DFT results

Compound & Case & Theory & Remark & Thermodynamic energy threshold E_thr at 0 K [eV] \\
\hline
the gas-phase dissociative electron attachment e⁻ + RuCl(OH) → Ru(OH) + Cl⁻ & - & r2SCAN-D4//ωB97X-D3(BJ) & not checked against measurements & 0.81 \\
gas-phase dissociative ionization e⁻ + Sn(CH2tBu)Cl3 → SnCl3⁺ + CH2tBu + 2 e⁻ & - & r2SCAN-D4//ωB97X-D3(BJ) & not checked against measurements & 11.35 \\
the gas-phase dissociative ionization e⁻ + HfH(NMe2)2 → Hf(NMe2)2⁺ + H + 2 e⁻ & - & r2SCAN-D4//ωB97X-D3(BJ) & not checked against measurements & 8.77 \\
dissociation of gas-phase BH2(NH3) on electron capture into neutral H and a loose fragment complex of overall formula BH(NH3)⁻ & - & ωB97M-V//ωB97X-D3(BJ) & not checked against measurements & 4.32 \\
the gas-phase dissociative electron attachment e⁻ + BMe2(NEtMe) → BMe(NEtMe)⁻ + CH3 & - & B2GP-PLYP-D3(BJ)//ωB97X-D3(BJ) & not checked against measurements & 4.43 \\
gas-phase dissociative electron attachment e⁻ + In(acac)3 → In(acac)2 + acac⁻ & acac: acetylacetonato & ωB97M-V//ωB97X-D3(BJ) & not checked against measurements & 1.15 \\
SiH2I + Cl⁻ channel of DEA to gaseous SiH2ClI & - & B2GP-PLYP-D3(BJ)//ωB97X-D3(BJ) & not checked against measurements & 1.00 \\
gas-phase dissociative ionization e⁻ + SeCl(NMe2) → SeCl⁺ + NMe2 + 2 e⁻ & - & B2GP-PLYP-D3(BJ)//ωB97X-D3(BJ) & not checked against measurements & 11.63 \\
dissociative electron ionisation of an isolated As(O)H molecule into AsH⁺, atomic oxygen and 2 outgoing electrons & - & PBE0-D3(BJ)//ωB97X-D3(BJ) & not checked against measurements & 14.04 \\
CO⁺ + Mo(N2) + 2e⁻ fragmentation channel of gas-phase Mo(CO)(N2) under electron impact & - & ωB97M-V//ωB97X-D3(BJ) & not checked against measurements; a ground state's spin is unsure; a ligand is only loosely held, with no true bond & 15.18 \\
gas-phase ion-pair formation e⁻ + MoO2Cl2(OMe2) → MoO2Cl(OMe2)⁺ + Cl⁻ + e⁻ & - & r2SCAN-D4//ωB97X-D3(BJ) & not checked against measurements & 7.16 \\
gas-phase dissociative ionization e⁻ + Bi(OtBu)3 → Bi(OtBu)2 + OtBu⁺ (rearranged) + 2 e⁻ & - & r2SCAN-D4//ωB97X-D3(BJ) & not checked against measurements & 8.63 \\
gas-phase ion-pair formation e⁻ + BMe2(O2CH) → BMe(O2CH)⁺ + CH3⁻ + e⁻ & - & CCSD(T)//ωB97X-D3(BJ) & not checked against measurements & 10.55 \\
gas-phase dissociative ionization e⁻ + Zr(CH2Ph)Cl3 → ZrCl3 + CH2Ph⁺ + 2 e⁻ & - & B2GP-PLYP-D3(BJ)//ωB97X-D3(BJ) & not checked against measurements & 10.00 \\
the gas-phase dissociative electron attachment e⁻ + IrCp(chd) → Ir(chd) + Cp⁻ & chd: 1,3-cyclohexadiene & PBE0-D3(BJ)//ωB97X-D3(BJ) & not checked against measurements & 3.72 \\
gas-phase dissociative ionization e⁻ + Ti(NMe2)2 → Ti(NMe2) + NMe2⁺ + 2 e⁻ & - & ωB97M-V//ωB97X-D3(BJ) & not checked against measurements; a ground state's spin is unsure; the ion is taken intact, though it has a lower isomer & 12.28 \\